Calculated properties

We ran ωB97M-V//ωB97X-D3(BJ) on gaseous SiMe2F (name: fluorodimethylsilicon) and found that its r_rms of the orbital vacated on vertical ionisation is 1.7 angstrom.

When an O atom (bonded to 2 In and 1 Ga; to 2 In and 2 Ga without the defect; 2.96 Å from the defect) at interstitial H (charge +1; as a hydroxyl; nearest metals In at 2.4 Å, In at 2.6 Å, Ga at 2.7 Å, In at 3.1 Å and In at 3.3 Å) in a-In–Ga–Zn–O with cation ratio In:Ga:Zn = 2:2:1 is calculated with r2SCAN (remark: not checked against measurements; a learned potential made the glass; includes a lasting rearrangement of the glass; without the cell's charged background, about 0.2 eV higher per unit of positive charge; with the core hole its sign may differ), the O 1s binding energy shift without final-state effects, relative to the O average in the defect-free film is -0.21 eV and the initial-state O 1s core-level binding energy shift relative to the same atom in the defect-free structure is -0.37 eV.

We ran r2SCAN+rVV10//rev-vdW-DF2 on HF on Ru(0001) with 9.8 preadsorbed F atoms per nm² (1.02 nm² cell) (remark: the same calculation in rev-vdW-DF2 missed its lab check on clean surfaces; an adsorbed state may be short-lived) and found that its adsorption energy E_ads (negative = bound) is -0.92 eV.

We ran transition-state theory on r2SCAN+rVV10 on the reaction O-H* + Hf(NMe2)4 → O-Hf(NMe2)3* + HNMe2 (Hf(NMe2)4 = tetrakis(dimethylamido)hafnium) at a full inhibitor layer of aniline (bound by aniline + OH* → C6H6N* + H2O; 4.3 per nm²), less one molecule per cell, on amorphous InGaZnO4 with 6.9 OH per 100 Å² of surface (1.16 nm² cell, gas at 10 Pa) (remark: not checked against measurements; one patch of a glass that a learned potential made; the slab has a lower form; with estimated vibrations) and found that its log10 of the site-normalized net reaction rate in s⁻¹ at 150 °C, with competing channels neglected is -6.8, its log10 of the site-normalized net reaction rate in s⁻¹ at 250 °C, with competing channels neglected is -6.7 and its log10 of the site-normalized net reaction rate in s⁻¹ at 350 °C, with competing channels neglected is -6.7.